Crystal & Space group & Case & Theory & Remark & Result \\
\hline
nitrogen dangling bond with three Ga neighbours plus an added F atom, near the interface of SiO2 grown on the polar faces of GaN & - & 1.1 Å into the GaN from interface 2, the N face, (000-1), of GaN against SiO2 & HSE06 hybrid DFT & one site in one model; the site was built around H, so may be tight; a lower structure may be missing; not checked against measurements & energy released on binding a free F atom, with the defect in charge state 0 both before and after 1.95 eV; F binding energy Eb (free-atom reference, positive if bound, EF at GaN midgap) 1.95 eV \\
amorphous InGaZnO4 with 6.9 OH per nm² & - & band of the bend of OH bonded to Ga and In (the higher in wavenumber of 2 such; one mode per cell) at the reacting site after the step O-H* + O-Si(SiCl3)Cl2* → (O)2Si(SiCl3)Cl* + HCl (earlier: Si2Cl6 binds at O-H and loses Cl as HCl; SiCl3 = trichlorosilyl), 1.2 nm² cell & r2SCAN+rVV10 & not checked against measurements; one small patch, and a learned potential made the glass; the product may have lower forms & IIR per cell (E ⊥ surface) 0.6 km/mol \\
wurtzite Zn0.67Mg0.33O:Ti with 4.17% cation-site substitution and 4.17% of cation sites vacant for charge compensation & - & stress-free, one quasi-random Zn28Mg16Ti2O48 cell & r2SCAN+rVV10 & - & effective coordination number of O 3.8; average length of bonds to O 1.962 Å \\
amorphous multicomponent oxide with In, Ga and Zn cations in a mole ratio of 2:1:3 & - & Zn atom (bonded to 4 O; 2.55 Å from the defect) at an O vacancy (charge +2; the missing O was bonded to 2 In and 2 Zn; nearest metals In at 2.4 Å, In at 2.4 Å, Zn at 2.6 Å, Zn at 3.4 Å and Zn at 3.5 Å) & HSE06 on r2SCAN geometries & such values missed their lab check; a learned potential made the glass & zinc-67 quadrupolar coupling C_Q 27.6 MHz \\
reaction 2 Ni(s) + O2(g) → 2 NiO(s) & - & - & rev-vdW-DF2 & not checked against measurements & electronic contribution to the reaction energy -2.99 eV; Gibbs free energy of reaction at 200 °C and 1 bar partial pressure of each gas -2.14 eV; Gibbs free energy of reaction at 300 °C and 1 bar partial pressure of each gas -1.96 eV; Gibbs free energy of reaction at 400 °C and 1 bar partial pressure of each gas -1.79 eV \\
a-In-Zn-O (cation ratio In:Zn = 1:1) & - & O atom (bonded to 3 In and 1 Zn; 3.34 Å from the defect) at interstitial H (charge -1; as a hydroxyl; nearest metals Zn at 2.4 Å, Zn at 2.5 Å, Zn at 2.6 Å, Zn at 2.8 Å and In at 3.3 Å) & r2SCAN meta-GGA & such values missed their lab check; a learned potential made the glass; it may ionize in a larger cell; metals trap two of the electrons, and in HSE06 such forms are almost never as stable as charge +1 & C_Q (e²qQ/h) of ¹⁷O -1.75 MHz; EFG tensor asymmetry 0.61 \\
reaction Ru(EtCp)(dmpd)* → Ru(EtCp)* + dmpd* on Ru(0001) precovered with 3.8 NH per nm² & - & 1.59 nm² cell, dmpd: 2,4-dimethylpentadienyl & rev-vdW-DF2 & this method missed its lab check on clean surfaces' barriers; the barrier may be too high, as the path starts above the reactants' lowest state; the path may rise further; only an estimate, as no saddle converged & activation barrier relative to the adsorbed reactant 1.54 eV; transition-state level on the energy profile, with the gas-phase reactant as zero 0.63 eV \\
monoclinic WO3 & P21/c & Br substitutional on O, on the 4e site with 2 W neighbours at a mean 1.97 Å, with the pure elements as reservoirs & rev-vdW-DF2 with HSE06 band edges & not checked against measurements & midgap formation energy 2.20 eV; ground-state defect charge for EF − EV = Eg/2 1 e \\
GaAs & - & O substitutional on As complexed with antisite Ga on the As sublattice, charge +1, atom: As with 4 Ga at 2.48 to 2.58 Å, 3.6 Å from the defect & r2SCAN meta-GGA & the ground state's spin is unsure & As Bader charge q (ground state) -0.63 e; Bader charge difference Δq of As (defective minus pristine crystal) 0.04 e \\
reaction 1/2 [Cu(iPr-amd)]2(g) + 1/2 Al(CH3)3(g) → Cu(s) + 1/2 Al(iPr-amd)(CH3)2(g) + 1/2 HiPr-amd(g) + 1/4 C2H4(g) & - & HiPr-amd: N,N'-diisopropylacetamidine, iPr-amd: N,N'-diisopropylacetamidinate & r2SCAN+rVV10//rev-vdW-DF2 & this method missed its lab check, putting depositions too far uphill & electronic contribution to the reaction energy -1.24 eV; Gibbs free energy of reaction at 200 °C and 1 bar partial pressure of each gas -1.43 eV; Gibbs free energy of reaction at 300 °C and 1 bar partial pressure of each gas -1.48 eV; Gibbs free energy of reaction at 400 °C and 1 bar partial pressure of each gas -1.52 eV \\
reaction between surface-bound Al(CH3) and H that leaves Al and CH4 adsorbed on a Ni2Al3(10-11) surface terminated by aluminum & - & - & rev-vdW-DF2 & this method puts whole depositions too far uphill & reaction energy E_rxn, non-interacting separate adsorbates 0.25 eV \\
OH-terminated GaN(0001) with H2O replacing OH on one in four of the top Ga atoms & - & surface O atom (bonded to H and Ga, and to Zn of the adsorbate; donating an H bond to O; level with the adsorbate-free surface's top heavy atom; one of 3 alike) beside the adsorbed product of the step O-H* + ZnEt2 → O-ZnEt* + C2H6, coverage 0.95 per nm² & r2SCAN on r2SCAN+rVV10 geometries & the slab has an unscreened polarization field; the surface is metastable, as it has a lower form; the product may have lower forms & ground-state QTAIM charge of O -1.31 e; Bader charge on core-ionised O, counting the hole's positive charge -0.83 e; spread of the O 1s initial-state shifts across like atoms (highest minus lowest) 0.25 eV \\
amorphous multicomponent oxide with In, Ga and Zn cations in a mole ratio of 1:2:1 & - & O atom (bonded to 3 Ga and 1 Zn; to 2 Ga and 1 Zn without the defect; 3.84 Å from the defect) at interstitial H (charge +1; as a hydroxyl; nearest metals Ga at 2.5 Å, Ga at 2.5 Å, Zn at 2.9 Å, In at 3.0 Å and In at 4.0 Å) & HSE06 on r2SCAN geometries & such values missed their lab check; a learned potential made the glass; includes a lasting rearrangement of the glass & C_Q (e²qQ/h) of ¹⁷O 5.63 MHz \\
reaction H2* → 2 H* on Al-terminated θ-CuAl2(001) precovered with 7.5 I per nm² & - & 1.46 nm² cell & rev-vdW-DF2 & not checked against measurements; the surface itself rearranges; may include a further rebuilding of the surface & reaction energy E_rxn, non-interacting separate adsorbates 0.12 eV \\
the gas-phase protolysis TiBr3Cl + HCl → TiBr2Cl2 + HBr & - & - & PW6B95-D3(BJ)//ωB97X-D3(BJ) & the same calculation in ωB97M-V missed its lab check on activation energies & Δ‡H at 298 K (singlet PES, referenced to separated reactants) 51.9 kJ mol⁻¹ \\
α-cristobalite SiO2(101) with 4.9 single silanols per nm² & - & reaction O-Ta(OEt)4* + H2O → O-Ta(OH)(OEt)3* + EtOH (co-reactant's ligand exchange; following O-H* + Ta(OEt)5 → O-Ta(OEt)4* + EtOH; the grafted Ta is bonded to one O and one OH of the surface), 1.63 nm² cell & HSE06-D3(BJ)//r2SCAN+rVV10 with a ωB97M-V cluster correction & r2SCAN+rVV10 missed its lab check on barriers & activation energy from the adsorbed state 0.37 eV; energy of the transition state with respect to the infinitely separated reactants -0.44 eV; backward activation energy from the adsorbed product complex 0.11 eV \\
attack of HF2⁻, accompanied by NH4⁺, that cleaves the Sn–O bond of Sn(OH)3-OSn(OH)3 (a molecular model of SnO2) in water & - & 3 further explicit waters, etchant at 1 mol/L, its parts already together, a path on which the metal first binds the new group & ωB97M-V/SMD//B3LYP-D4 & this method missed its lab check; includes the metal's uptake of water; the metal may hold too few waters; forms with a further bridge, which can be much lower, were left out & electronic energy of the product complex relative to the isolated reactants -208.1 kJ mol⁻¹ \\
clean β-Si3N4(0001) surface & - & C atom (in C6H17N2Si; bonded to 2 H and Si, and to Si of the surface) of reacted SiMe2(NMe2)2 (split into C6H17N2Si (on N and Si) and H (on N)), coverage 0.67 per nm² & r2SCAN ΔSCF on r2SCAN+rVV10 geometries & its lab check passed, but had no case like this; the surface is metastable, as it has a lower form; other products may be lower & EB(C 1s) (adsorbate-free surface E_vac = 0, calibrated to one experimental line) 289.27 eV \\
cubic Dy2O3 & - & Pd in an interstitial position, in the growth that favours it most, with chemical potentials relative to the elements of 0 eV for Pd & r2SCAN with HSE06 band edges & a lower state may be missing; an unsure finite-size correction; the guest's 4f shell is frozen; not checked against measurements & formation energy in the +4 charge state with the Fermi level at the valence band maximum -3.51 eV; formation energy in the +3 charge state with the Fermi level at the valence band maximum -2.71 eV \\
Y_Hf in an amorphous HfO2/amorphous SiO2 stack between TiN(001) electrodes with 1.7 excess O per nm² & - & 2.6 Å from the electrode's outer plane at interface 1 (with the amorphous HfO2), at a site bonded to 1 N + 6 O, 8.6×10¹³ per cm² & HSE06 hybrid DFT & one site in one model & change in the electrode's Bader electron count caused by the defect -0.52; Bader partial charge of Y 2.20 e \\
substitutional F at the O site in a-InGaZnO with In:Ga:Zn = 2:3:1 & - & at an O site originally bonded to Ga at 1.86 Å, Ga at 2.06 Å, In at 2.20 Å, In at 2.23 Å & HSE06 (relaxed in HSE06) & a learned potential made the glass; not checked against measurements; one site in one model; one of its charges may have a lower form; includes a lasting rearrangement of the glass & Ec − ε(-/+) -0.42 eV \\
hexagonal MoP & P-6m2 & Fe diffusing interstitially & optB86b-vdW on r2SCAN geometries & not checked against measurements & Em along [001] 1.59 eV; migration barrier in all three dimensions 3.08 eV; dissolution energy of Fe at the rate-limiting saddle point (reference: bulk iron) 4.60 eV \\
SiO2 on strain-free, (001)-oriented Si0.25Ge0.75 & - & Ge dangling bond (backed by two Ge and one Si) (charge -1; 0.1 Å into the Si0.25Ge0.75 from the interface; nearest its centre are Ge at 0.0 Å, Si at 2.5 Å and Ge at 2.5 Å) in a stack & PBEsol on HSE06 geometries & atoms' shifts narrowly missed their lab check; one small model of the interface; the alloy is an ordered stand-in & defect-induced initial-state Ge 2p core-level shift for one atom 0.0 Å from the defect center -1.15 eV; defect-induced initial-state Si 2p core-level shift for one atom 2.5 Å from the defect center -0.72 eV; defect-induced initial-state Ge 2p core-level shift for one atom 2.5 Å from the defect center -0.52 eV; defect-induced initial-state Ge 2p core-level shift for one atom 2.6 Å from the defect center -0.53 eV; defect-induced initial-state O 1s core-level shift for one atom 3.1 Å from the defect center -0.28 eV; defect-induced initial-state O 1s core-level shift for one atom 3.4 Å from the defect center -0.60 eV \\
isolated Mo adatom on Al(111) with 25% Mg in the top layer & - & - & DFT (PBEsol) & not checked against measurements; the adatom is metastable, as it's lower once it enters or rearranges the surface; functionals disagree on its spin; the added element's arrangement is assumed & Ed (hopping, easiest direction) 0.640 eV; exchange diffusion barrier with a surface atom 0.431 eV \\
monoclinic Al7BN8 & Cm & Mn substitutional on Al, an ordered alloy, on the 4b site with 4 N neighbours at a mean 1.90 Å, in the growth that favours it most, with chemical potentials relative to the elements of -0.43 eV for Mn and -2.23 eV for Al & r2SCAN with HSE06 band edges & the host itself is unstable; the chemical potentials are unsure; an unsure finite-size correction; not checked against measurements & formation energy in the +3 charge state with the Fermi level at the valence band maximum -2.45 eV; formation energy in the -3 charge state with the Fermi level at the valence band maximum 14.29 eV \\
bare Co(0001) surface & - & N atom (bonded to H, C and N) of intact adsorbed benzotriazole, coverage 1.19 per nm² & r2SCAN on r2SCAN+rVV10 geometries & - & ground-state QTAIM charge of N -0.91 e; Bader charge on core-ionised N, counting the hole's positive charge -1.01 e; extra electrons in the adsorbate's Bader volumes with the core hole relative to the ground state (overestimate of charge transfer) 0.87 \\
cubic ScAl3 & Pm-3m & random substitution of aluminum by zinc, 5.8 per 100 lattice sites, or 8% of the Al sites & DFT (PBEsol) & - & ρ_calc 3.33 g cm⁻³; (V − V_perfect)/V_perfect at equal number of lattice sites (uncertainty ≥ 0.5 pp) -0.7 % \\
monoclinic (P21/c) Hf0.5Zr0.5O2 with La on 6.25% of the cation sites, Gd on 6.25% of the cation sites and compensating vacancies on 3.12% of the O sites & - & stress-free, one quasi-random Hf14Zr14La2Gd2O62 cell & DFT-LDA & not checked against measurements & total energy difference with respect to the polar Pca2_1 polymorph -5.0 meV per formula unit \\
clean Si0.5Ge0.5(001) (2 × 1) & - & band of the rock of CH3 bonded to Si (mixed with the wag of SiH2 bonded to C and Si; 2 modes per cell) at the reacting site after the step SiH3CH3(g) → SiH2CH3* + H* (at the two atoms of one dimer (bare Si and bare Si)), 2.5 nm² cell & r2SCAN+rVV10 & the product may have lower forms & mean harmonic wavenumber weighted by IR intensity 873 cm-1; ν̃_harm with H replaced by ²H 679 cm-1 \\
cubic W & Im-3m & kink in the [-111]-oriented step on the (211) surface, unreconstructed, from the vicinal (15 7 10) surface with kinks 8.2 Å apart and terraces 11.7 Å wide, mean over the W atoms with 10 neighbours within 3.28 Å & DFT (PBEsol) & - & z − z_bulk (z along the outward normal of the vicinal surface) -0.10 Å; mean bond strain with respect to the bulk crystal -1.9 %; εd − EF (occupied states only) -2.50 eV \\
the aqueous conversion of [In(C6H18N4)(H2O)2]³⁺ (distorted octahedral, singlet, ligand bound by 4 amine N) to [In(C6H18N4)(H2O)3]³⁺ (capped trigonal prismatic, singlet, ligand bound by 4 amine N) & - & balanced by liquid water; ligand, in any protonation state: triethylenetetramine & LC-ωPBE-D3(BJ)/SMD//B3LYP-D4 with no outer waters & not checked against measurements & ΔG⦵ at 25 °C 17.0 kJ mol⁻¹ \\
amorphous In-Ga oxide (In:Ga = 1:2) & - & Ga atom (bonded to 4 O; 3.70 Å from the defect) at an O vacancy holding one H (charge -1; as H on metal; the missing O was bonded to 3 Ga; nearest metals Ga at 1.9 Å, Ga at 2.1 Å, Ga at 2.4 Å, Ga at 2.7 Å and Ga at 3.4 Å) & r2SCAN meta-GGA & not checked against measurements; a learned potential made the glass; it may ionize in a larger cell; metals trap two of the electrons, and in HSE06 such forms are almost never as stable as charge +1; without the cell's charged background, about 0.2 eV higher per unit of positive charge; with the core hole its sign may differ & Ga 1s XPS binding energy shift (initial-state approximation) referenced to the mean of all Ga sites in the defect-free film 0.12 eV; ΔEB(Ga 1s, initial state) with respect to the same site in the defect-free cell 0.38 eV \\